Computed values

According to RPBE//r²SCAN+rVV10, the reaction MoOCl4 → MoCl4* + O* on clean (110) facet of Mo (surface cell area 1.12 nm²) (remark: not checked against measurements) has a reaction energy (from the separated reactants to the adsorbed products, with the surface annealed) of -5.03 eV.
According to optB88-vdW//rev-vdW-DF2, the reaction NH3* → NH2* + H* on Si-terminated tetragonal MoSi2(112) (remark: not checked against measurements) has a reaction energy (each species adsorbed separately) of -0.67 eV.